First-principles data

At the PBEsol level, Hf5ZrC2P2 (Amm2) (+1.5% biaxial strain in the (100) plane) shows a density of states within about 0.2 eV of the Fermi energy of 0.365 states/eV per atom, an energy relative to the unstrained structure of 7.449 meV atom⁻¹ and an average in-plane stress (tensile positive) of 4.926 GPa.

According to LDA, Co<sub>6</sub>NiGe (P-6m2) (+1.5% biaxial strain parallel to (0001), zero out-of-plane strain) has a density of states within about 0.2 eV of the Fermi energy of 1.288 states/eV per atom, a spin polarisation in the vicinity of the Fermi level of -66.40 % and a highest spin moment of any atom of 1.372 Bohr magnetons.

According to r2SCAN, CdV2Se4 (C2/m) (on the lattice of MgV2Se4) has a density of states within about 0.2 eV of the Fermi energy of 0.436 states/eV per atom.

According to HSE03, Pd6NiBi (P4/mmm) (remark: doubtful: the run may have ended in a false, metastable or unconverged electronic or spin state) has a density of states within about 0.2 eV of the Fermi energy of 0.449 states/eV per atom, a spin polarisation in the vicinity of the Fermi level of -30.47 % and a highest spin moment of any atom of 1.561 Bohr magnetons.

At the r2SCAN-L level, Al<sub>3</sub>Au<sub>3</sub>Zr<sub>2</sub>Sc (Amm2) shows a density of states within about 0.2 eV of the Fermi energy of 0.417 states/eV per atom.

According to PBEsol, Mn3Fe3Co2Ni2 (P4mm) (-0.75% biaxial strain in the (001) plane) (remark: doubtful) has a density of states within about 0.2 eV of the Fermi energy of 1.350 states/eV per atom, a spin polarisation in the vicinity of the Fermi level of 19.37 %, a highest spin moment of any atom of 2.225 Bohr magnetons, an energy relative to the unstrained structure of 0.715 meV atom⁻¹ and an average in-plane stress (tensile positive) of -2.009 GPa.

According to PBEsol, CuInSn (F-43m) (+1% uniaxial strain along [100]) has a density of states within about 0.2 eV of the Fermi energy of 0.363 states/eV per atom, an average Fermi velocity of 11.67 10⁵ m/s, an energy relative to the unstrained structure of 0.294 meV atom⁻¹ and a σ (uniaxial, tension positive) of 0.516 GPa.

According to HSE06, AgLaC (P4/nmm) (using the LaAgO cell parameters) has a density of states within about 0.2 eV of the Fermi energy of 0.306 states/eV per atom.

At the r2SCAN level, V<sub>2</sub>CuSi<sub>2</sub> (P4/mbm) shows a density of states within about 0.2 eV of the Fermi energy of 1.035 states/eV per atom.

According to MGGAC, TlGaMn<sub>4</sub> (Cmmm) has a density of states within about 0.2 eV of the Fermi energy of 0.976 states/eV per atom.

At the optB88-vdW level, YRh2B2C (I4/mmm) (at 20 GPa) shows a density of states within about 0.2 eV of the Fermi energy of 0.323 states/eV per atom.

At the HSE06 level, AlCuNi (Imma) (remark: doubtful: the k-mesh, or the interpolation on it, may be too coarse) shows a density of states within about 0.2 eV of the Fermi energy of 0.379 states/eV per atom.